First-principles data

SnHgSe2 (space group R3m), nanosheet, 1L by SevenNet-l3i5+D3(BJ) (machine-learned potential) -> ΔHf -0.07 eV atom⁻¹
Ir2CoZn, (110) film, about 8 Å thick, with Ru for the outermost Co by r2SCAN -> magnetization M 0.52 μB per atom
PdAu8(110) (space group I4/mmm), 12.2 Å thick by HSE06 (remark: doubtful: it includes the strain energy of another functional's geometry) -> surface energy 0.96 J/m2
Pt3Sb2 (space group Ibam) by LDA -> electronic density of states near the Fermi level (within about 0.2 eV) 0.319 states/eV per atom
AlSCl, neutral Cl-on-S antisite in a sheet, 36-atom cell, from the pure elements by mBEEF (remark: doubtful: it includes the strain energy of another functional's geometry) -> formation enthalpy 2.76 eV
NbPtAg3Pd (space group Pm) by HSEsol -> electronic density of states near the Fermi level (within about 0.4 eV) 0.480 states/eV per atom, mixing enthalpy with respect to Cmmm NbPtPd4 and Cmmm NbPtAg4 -24.28 meV per atom
YPt2Pd3 (space group C2/m), Zn on the Pt site (Zn(Pt)) (next to 6 Pd and 6 Pt), 1 out of 12 by r2SCAN -> substitution energy -0.44 eV
BaZrF6 (space group Cmme) by SCAN+rVV10 (remark: doubtful: it includes the strain energy of another functional's geometry) -> ΔHf -4.23 eV atom⁻¹